Computed values

RbIO₃ (rubidium iodate) [R3m, rhombohedral] by diffusion Monte Carlo on cohesion (with LDA's fixed nodes, against r²SCAN+rVV10) → change in cohesive energy on going from DFT to diffusion QMC -0.20 eV/atom
Li₃V₅O₈ [P2, monoclinic] by r²SCAN+U → largest local moment 2.11 Bohr magnetons, saturation magnetisation μ_0M_s 0.00 T, energy by which FM order is favored over the best competing order -157 meV per magnetic atom